DFT results

HfN [Fm-3m, No. 225], Ar trapped at a vacancy of N by r2SCAN+rVV10 on rescaled r2SCAN geometries (remark: not checked against measurements; the small cell strains the interstitial, raising its energy) => log10 of the vacancy-to-host-atom ratio at which half of the argon is trapped at 100 °C -52.8, log10 of the vacancy-to-host-atom ratio at which half of the argon is trapped at 400 °C -29.2, log10 of the vacancy-to-host-atom ratio at which half of the argon is trapped at 800 °C -18.3
bare Co(0001), intact adsorbed EtI, coverage 1.19 per nm² by r2SCAN on r2SCAN+rVV10 geometries (remark: at best metastable, as a reacted form is lower) => work function with the adsorbate present 3.72 eV
a regular C-C bond with added F near the interface of SiO2 on the polar faces of 4H-SiC (model 4), 1.1 Å into the 4H-SiC from interface 1, the Si face, (0001), of 4H-SiC against SiO2 by hybrid DFT (HSE06) (remark: one site in one model; the passivant doesn't stay bonded at the defect; its depth differs with its charge) => shortest interatomic distance from the F atom to a bonded neighbour, Si, charge state -1 1.697 Å, IAO-based partial atomic charge on F at total charge -1 -0.62 e
silicon (amorphous, hydrogenated, 10 at.% H, cell formula H12Si108), reaction Si-H + CH3OH → Si-OCH3 + H2 of one molecule with one Si-H bond, d(Si–H) = 1.49 Å for a single typical bond, attacked Si: 1 H, 3 Si, leaving H: 1 Si by PBE0-D3(BJ) on r2SCAN+rVV10 geometries (remark: not checked against measurements; a learned potential made the glass; some cells of the glass have a lower form) => E(pre-reaction complex) − E(empty glass) − E(free molecule) -0.56 eV